Calculated properties

With DFT (PBEsol), we obtain for PtCo in P4/nmm (remark: doubtful) a magnetocrystalline anisotropy per atom (positive favours an easy axis over an easy plane) of 0.510 meV/atom and a magnetocrystalline anisotropy energy density (positive for an easy axis) of 6.349 MJ/m³. Measurements on PtCo (L1_0 (CuAu I type), ordered, P4/mmm) find a magnetic anisotropy constant of 5 MJ/m³.
With r2SCAN meta-GGA, we obtain for SrRu2O6 in P-31m (+0.75% biaxial strain in the (11-20) plane) an energy relative to the unstrained structure of 0.449 meV/atom and a ⟨σ∥⟩ (tension positive) of 0.896 GPa.
Calculations on FeHfH in Pmma with SevenNet-l3i5 (machine-learned potential) yield a V/N of 10.9 A^3/atom.
With DFT (PBEsol), we obtain for La5SbBi4 in I4/m (+2% uniaxial strain along [001]) a V/N of 35.4 A^3/atom.